Formula  Symmetry  System  Theory  ΔE relative to R3m [meV per atom]
6H-SiC  P63mc  started as P63mc (form 2)  PBEsol  -0.16